Simulation summary

trigonal C2NbSi (space group P3m1) | PW91 | density of states within about 0.2 eV of the Fermi level: 0.227 states/eV per atom
monoclinic Mo2TaW (space group P2/m) | DFT-r2SCAN | density of states within about 0.2 eV of the Fermi level: 0.377 states/eV per atom | mean Fermi velocity: 7.743 10⁵ m/s